Relaxed structures from a DFT study of SiHI2 adsorbed on Co/Si-terminated CoSi(100) precovered with 13.7 Si per nm²

They can include metastable forms and reference structures, such as a clean host or a free molecule. Learned potentials proposed many of the starting structures, and made any amorphous part.

A slab (Co48HI2Si65), relaxed in rev-vdW-DF2 with the first 48 atoms held:
116
Lattice="12.4992 0 0 -3.1248 9.3744 0 0 0 27.5" pbc="T T F"
Co 0 2.219 6
Co 6.25 2.219 6
Co 3.125 5.344 6
Co 9.374 5.344 6
Co 0 8.469 6
Co 6.25 8.469 6
Si 0.983 0 6.055
Si 7.232 0 6.055
Si 4.107 3.125 6.055
Si 10.357 3.125 6.055
Si 0.983 6.25 6.055
Si 7.232 6.25 6.055
Si 4.687 0.58 6.874
Si 10.937 0.58 6.874
Co 2.468 1.562 6.929
Co 8.718 1.562 6.929
Si 1.562 3.704 6.874
Si 7.812 3.704 6.874
Co -0.657 4.687 6.929
Co 5.593 4.687 6.929
Si -1.562 6.829 6.874
Si 4.687 6.829 6.874
Co 2.468 7.812 6.929
Co 8.718 7.812 6.929
Co 4.687 2.468 8.21
Co 10.937 2.468 8.21
Co 1.562 5.593 8.21
Co 7.812 5.593 8.21
Co -1.562 8.718 8.21
Co 4.687 8.718 8.21
Si 0.58 1.562 8.264
Si 6.829 1.562 8.264
Si 3.704 4.687 8.264
Si 9.954 4.687 8.264
Si 0.58 7.812 8.264
Si 6.829 7.812 8.264
Co 5.344 0 9.138
Co 11.594 0 9.138
Si 3.125 0.983 9.084
Si 9.374 0.983 9.084
Co 2.219 3.125 9.138
Co 8.469 3.125 9.138
Si 0 4.107 9.084
Si 6.25 4.107 9.084
Co -0.906 6.25 9.138
Co 5.344 6.25 9.138
Si 3.125 7.232 9.084
Si 9.374 7.232 9.084
Co 0.013 2.221 10.409
Co 6.263 2.213 10.41
Co 3.117 5.333 10.432
Co 9.386 5.337 10.422
Co -0.006 8.461 10.43
Co 6.242 8.461 10.431
Si 0.984 0.014 10.51
Si 7.236 0.009 10.511
Si 4.118 3.119 10.473
Si 10.364 3.134 10.487
Si 0.978 6.24 10.489
Si 7.237 6.249 10.467
Si 4.693 0.584 11.268
Si 10.94 0.589 11.269
Si 1.557 3.688 11.301
Si 7.808 3.684 11.295
Co 5.609 4.7 11.318
Si 4.679 6.845 11.302
Si -1.572 6.855 11.297
Co 2.489 7.801 11.308
Co 8.733 7.803 11.309
Co 2.452 1.576 11.368
Co 8.693 1.576 11.383
Co -0.647 4.702 11.352
Co 4.726 2.464 12.605
Co 10.968 2.464 12.6
Co 7.837 5.517 12.614
Si 3.742 4.612 12.666
Co 1.532 5.5 12.661
Si 0.606 7.761 12.733
Si 6.836 7.765 12.735
Co 4.714 8.749 12.735
Co -1.534 8.77 12.726
Si 9.997 4.645 12.76
Si 0.605 1.607 12.867
Si 6.845 1.588 12.861
Co 2.216 9.276 13.444
Co 8.472 9.268 13.429
Si 3.241 0.918 13.464
Si 9.487 0.922 13.469
Si 6.21 4.076 13.512
Co -0.961 6.296 13.503
Co 5.277 6.254 13.535
Si 9.33 7.136 13.46
Si 3.08 7.178 13.46
Si -0.017 4.071 13.591
Co 2.296 3.091 13.712
Co 8.446 3.124 13.72
Si 2.792 5.234 14.84
Si 8.361 5.229 14.919
Si -0.864 7.915 15.135
Si 0.449 0.108 15.219
Si 5.435 7.804 15.227
Si 3.579 9.327 15.237
Si 7.376 9.264 15.517
Si 7.377 2.215 15.641
Si 9.687 2.169 15.645
Si 3.497 2.276 15.616
Si -1.864 5.76 15.63
Si 1.121 9.308 15.557
Si 1.173 2.351 15.707
Si 6.085 5.543 15.681
Si -0.884 3.591 15.787
Si 5.451 3.41 16.428
Si 5.776 3.243 18.742
I 7.882 4.503 19.142
I 6.063 0.873 19.395
H 4.751 3.83 19.654

A slab (Co48HI2Si65), relaxed in rev-vdW-DF2 with the first 48 atoms held:
116
Lattice="12.4992 0 0 -3.1248 9.3744 0 0 0 27.5" pbc="T T F"
Co 0 2.219 6
Co 6.25 2.219 6
Co 3.125 5.344 6
Co 9.374 5.344 6
Co 0 8.469 6
Co 6.25 8.469 6
Si 0.983 0 6.055
Si 7.232 0 6.055
Si 4.107 3.125 6.055
Si 10.357 3.125 6.055
Si 0.983 6.25 6.055
Si 7.232 6.25 6.055
Si 4.687 0.58 6.874
Si 10.937 0.58 6.874
Co 2.468 1.562 6.929
Co 8.718 1.562 6.929
Si 1.562 3.704 6.874
Si 7.812 3.704 6.874
Co -0.657 4.687 6.929
Co 5.593 4.687 6.929
Si -1.562 6.829 6.874
Si 4.687 6.829 6.874
Co 2.468 7.812 6.929
Co 8.718 7.812 6.929
Co 4.687 2.468 8.21
Co 10.937 2.468 8.21
Co 1.562 5.593 8.21
Co 7.812 5.593 8.21
Co -1.562 8.718 8.21
Co 4.687 8.718 8.21
Si 0.58 1.562 8.264
Si 6.829 1.562 8.264
Si 3.704 4.687 8.264
Si 9.954 4.687 8.264
Si 0.58 7.812 8.264
Si 6.829 7.812 8.264
Co 5.344 0 9.138
Co 11.594 0 9.138
Si 3.125 0.983 9.084
Si 9.374 0.983 9.084
Co 2.219 3.125 9.138
Co 8.469 3.125 9.138
Si 0 4.107 9.084
Si 6.25 4.107 9.084
Co -0.906 6.25 9.138
Co 5.344 6.25 9.138
Si 3.125 7.232 9.084
Si 9.374 7.232 9.084
Co 0.013 2.221 10.408
Co 6.263 2.213 10.41
Co 3.117 5.333 10.432
Co 9.386 5.337 10.421
Co -0.006 8.461 10.43
Co 6.242 8.461 10.431
Si 0.984 0.015 10.51
Si 7.236 0.009 10.511
Si 4.118 3.119 10.473
Si 10.364 3.134 10.487
Si 0.978 6.24 10.489
Si 7.237 6.249 10.466
Si 4.693 0.585 11.268
Si 10.94 0.59 11.269
Si 1.557 3.688 11.301
Si 7.808 3.684 11.295
Co 5.609 4.7 11.318
Si 4.679 6.845 11.301
Si -1.572 6.855 11.297
Co 2.489 7.8 11.308
Co 8.733 7.802 11.308
Co 2.452 1.576 11.368
Co 8.693 1.576 11.384
Co -0.648 4.702 11.352
Co 4.726 2.465 12.606
Co 10.968 2.464 12.6
Co 7.837 5.517 12.613
Si 3.742 4.613 12.668
Co 1.532 5.499 12.661
Si 0.606 7.761 12.733
Si 6.835 7.765 12.734
Co 4.713 8.749 12.735
Co -1.535 8.769 12.724
Si 9.997 4.645 12.76
Si 0.605 1.607 12.868
Si 6.845 1.588 12.865
Co 2.215 9.275 13.443
Co 8.472 9.268 13.428
Si 3.241 0.917 13.463
Si 9.487 0.922 13.468
Si 6.211 4.077 13.511
Co -0.961 6.296 13.504
Co 5.277 6.255 13.535
Si 9.329 7.136 13.46
Si 3.08 7.178 13.46
Si -0.018 4.07 13.591
Co 2.296 3.091 13.713
Co 8.447 3.124 13.72
Si 2.785 5.232 14.84
Si 8.361 5.228 14.918
Si -0.864 7.915 15.136
Si 0.448 0.107 15.218
Si 5.435 7.803 15.227
Si 3.581 9.326 15.234
Si 7.377 9.263 15.518
Si 7.378 2.214 15.637
Si 9.688 2.168 15.644
Si 3.498 2.276 15.616
Si -1.864 5.759 15.631
Si 1.122 9.308 15.556
Si 1.174 2.35 15.709
Si 6.085 5.54 15.681
Si -0.883 3.591 15.789
Si 5.453 3.407 16.428
Si 5.775 3.241 18.742
I 7.852 4.551 19.139
I 6.121 0.877 19.39
H 4.741 3.803 19.66

A slab (Co48HI2Si65), relaxed in rev-vdW-DF2 with the first 48 atoms held:
116
Lattice="12.4992 0 0 -3.1248 9.3744 0 0 0 27.5" pbc="T T F"
Co 0 2.219 6
Co 6.25 2.219 6
Co 3.125 5.344 6
Co 9.374 5.344 6
Co 0 8.469 6
Co 6.25 8.469 6
Si 0.983 0 6.055
Si 7.232 0 6.055
Si 4.107 3.125 6.055
Si 10.357 3.125 6.055
Si 0.983 6.25 6.055
Si 7.232 6.25 6.055
Si 4.687 0.58 6.874
Si 10.937 0.58 6.874
Co 2.468 1.562 6.929
Co 8.718 1.562 6.929
Si 1.562 3.704 6.874
Si 7.812 3.704 6.874
Co -0.657 4.687 6.929
Co 5.593 4.687 6.929
Si -1.562 6.829 6.874
Si 4.687 6.829 6.874
Co 2.468 7.812 6.929
Co 8.718 7.812 6.929
Co 4.687 2.468 8.21
Co 10.937 2.468 8.21
Co 1.562 5.593 8.21
Co 7.812 5.593 8.21
Co -1.562 8.718 8.21
Co 4.687 8.718 8.21
Si 0.58 1.562 8.264
Si 6.829 1.562 8.264
Si 3.704 4.687 8.264
Si 9.954 4.687 8.264
Si 0.58 7.812 8.264
Si 6.829 7.812 8.264
Co 5.344 0 9.138
Co 11.594 0 9.138
Si 3.125 0.983 9.084
Si 9.374 0.983 9.084
Co 2.219 3.125 9.138
Co 8.469 3.125 9.138
Si 0 4.107 9.084
Si 6.25 4.107 9.084
Co -0.906 6.25 9.138
Co 5.344 6.25 9.138
Si 3.125 7.232 9.084
Si 9.374 7.232 9.084
Co 0.013 2.222 10.408
Co 6.263 2.213 10.41
Co 3.117 5.334 10.431
Co 9.386 5.337 10.421
Co -0.006 8.461 10.431
Co 6.242 8.461 10.431
Si 0.984 0.014 10.51
Si 7.236 0.009 10.511
Si 4.118 3.119 10.473
Si 10.364 3.134 10.487
Si 0.977 6.241 10.489
Si 7.237 6.248 10.467
Si 4.694 0.585 11.269
Si 10.94 0.589 11.268
Si 1.556 3.688 11.301
Si 7.807 3.683 11.296
Co 5.61 4.699 11.317
Si 4.679 6.844 11.301
Si -1.572 6.855 11.297
Co 2.488 7.803 11.31
Co 8.734 7.802 11.309
Co 2.452 1.575 11.365
Co 8.692 1.575 11.385
Co -0.648 4.702 11.351
Co 4.724 2.465 12.607
Co 10.967 2.464 12.598
Co 7.838 5.515 12.613
Si 3.742 4.616 12.664
Co 1.532 5.502 12.657
Si 0.607 7.762 12.735
Si 6.836 7.765 12.733
Co 4.714 8.748 12.735
Co -1.534 8.771 12.728
Si 9.997 4.643 12.761
Si 0.604 1.608 12.867
Si 6.845 1.588 12.867
Co 8.472 9.268 13.426
Si 3.24 0.917 13.46
Si 9.488 0.921 13.469
Si 6.211 4.075 13.514
Co -0.961 6.295 13.503
Co 5.278 6.255 13.532
Si 9.329 7.135 13.461
Si 3.079 7.179 13.462
Co 2.217 9.276 13.451
Si -0.017 4.07 13.591
Co 2.29 3.096 13.701
Co 8.448 3.119 13.724
Si 2.799 5.233 14.84
Si 8.361 5.226 14.918
Si -0.861 7.914 15.138
Si 0.452 0.109 15.212
Si 5.438 7.803 15.223
Si 3.582 9.326 15.242
Si 7.38 9.264 15.517
Si 9.699 2.172 15.642
Si 3.502 2.286 15.587
Si -1.863 5.759 15.629
Si 1.123 9.311 15.563
Si 7.387 2.21 15.658
Si 1.179 2.351 15.707
Si 6.083 5.537 15.677
Si -0.874 3.595 15.796
Si 5.451 3.4 16.41
Si 5.39 3.488 18.746
I 3.431 4.867 19.348
I 7.512 4.597 19.389
H 5.302 2.222 19.532

A slab (Co48HI2Si65), relaxed in rev-vdW-DF2 with the first 48 atoms held:
116
Lattice="12.4992 0 0 -3.1248 9.3744 0 0 0 27.5" pbc="T T F"
Co 0 2.219 6
Co 6.25 2.219 6
Co 3.125 5.344 6
Co 9.374 5.344 6
Co 0 8.469 6
Co 6.25 8.469 6
Si 0.983 0 6.055
Si 7.232 0 6.055
Si 4.107 3.125 6.055
Si 10.357 3.125 6.055
Si 0.983 6.25 6.055
Si 7.232 6.25 6.055
Si 4.687 0.58 6.874
Si 10.937 0.58 6.874
Co 2.468 1.562 6.929
Co 8.718 1.562 6.929
Si 1.562 3.704 6.874
Si 7.812 3.704 6.874
Co -0.657 4.687 6.929
Co 5.593 4.687 6.929
Si -1.562 6.829 6.874
Si 4.687 6.829 6.874
Co 2.468 7.812 6.929
Co 8.718 7.812 6.929
Co 4.687 2.468 8.21
Co 10.937 2.468 8.21
Co 1.562 5.593 8.21
Co 7.812 5.593 8.21
Co -1.562 8.718 8.21
Co 4.687 8.718 8.21
Si 0.58 1.562 8.264
Si 6.829 1.562 8.264
Si 3.704 4.687 8.264
Si 9.954 4.687 8.264
Si 0.58 7.812 8.264
Si 6.829 7.812 8.264
Co 5.344 0 9.138
Co 11.594 0 9.138
Si 3.125 0.983 9.084
Si 9.374 0.983 9.084
Co 2.219 3.125 9.138
Co 8.469 3.125 9.138
Si 0 4.107 9.084
Si 6.25 4.107 9.084
Co -0.906 6.25 9.138
Co 5.344 6.25 9.138
Si 3.125 7.232 9.084
Si 9.374 7.232 9.084
Co 0.011 2.229 10.411
Co 6.267 2.218 10.405
Co 3.124 5.332 10.439
Co 9.372 5.334 10.437
Co -0.002 8.455 10.429
Co 6.243 8.457 10.431
Si 0.986 0.019 10.493
Si 7.238 0.01 10.504
Si 4.12 3.125 10.47
Si 10.363 3.137 10.483
Si 0.983 6.238 10.484
Si 7.231 6.242 10.477
Si 4.692 0.58 11.259
Si 10.94 0.59 11.263
Si 1.562 3.687 11.3
Si 7.805 3.679 11.3
Si 4.685 6.843 11.297
Si -1.577 6.858 11.296
Co 2.502 7.803 11.308
Co 8.733 7.807 11.304
Co 2.447 1.571 11.361
Co 8.695 1.573 11.374
Co -0.652 4.718 11.374
Co 5.61 4.697 11.354
Co 4.718 2.447 12.574
Co 10.959 2.462 12.59
Si 3.733 4.605 12.689
Si 9.978 4.638 12.727
Co 1.522 5.494 12.662
Co 7.803 5.49 12.664
Si 0.619 7.744 12.707
Si 6.843 7.753 12.722
Co 4.72 8.739 12.73
Co -1.527 8.763 12.703
Si 0.596 1.599 12.841
Si 6.85 1.586 12.848
Si 9.317 7.146 13.45
Co 2.221 9.278 13.437
Co 8.475 9.27 13.432
Si 3.239 0.918 13.458
Si 9.484 0.913 13.458
Co -0.981 6.313 13.548
Co 5.285 6.271 13.548
Si 3.082 7.172 13.463
Si -0.018 4.045 13.593
Si 6.175 4.026 13.591
Co 2.263 3.077 13.697
Co 8.474 3.097 13.718
Si 2.724 5.228 14.842
Si 8.334 5.194 14.918
Si -0.815 8.083 14.972
Si 5.42 7.881 15.154
Si 3.567 9.362 15.234
Si 0.418 0.126 15.252
Si 7.378 9.269 15.527
Si 9.71 2.159 15.633
Si 3.464 2.269 15.619
Si 10.59 5.721 15.561
Si 1.145 9.35 15.57
Si 7.418 2.212 15.684
Si 1.16 2.371 15.719
Si -0.886 3.574 15.777
Si 6.136 5.697 15.796
Si 5.46 3.501 15.927
Si -1.975 6.486 17.768
H 9.878 7.794 18.094
I 0.339 6.586 18.645
I 9.165 4.744 18.925
